Ru(0001) (clean surface), surface Ru atom (bonded to 9 Ru, and to Al and C of the adsorbate; 0.1 Å above the adsorbate-free surface's top heavy atom; one of 2 alike) beside intact adsorbed AlHMe2, adsorbate coverage of 0.99 per nm² by r2SCAN ΔSCF on r2SCAN+rVV10 geometries (remark: its lab check passed, but had no case like this; at best metastable, as a reacted form is lower) -> core-level Ru 3d5/2 binding energy (from the Fermi level, calibrated to one measured line) 279.69 eV, core-level Ru 3d5/2 binding-energy shift (relative to the substrate's own line) -0.31 eV, initial-state part of the Ru 3d5/2 shift (relative to the substrate's own line) -0.28 eV, final-state (screening) part of the Ru 3d5/2 shift (relative to the substrate's own line) -0.03 eV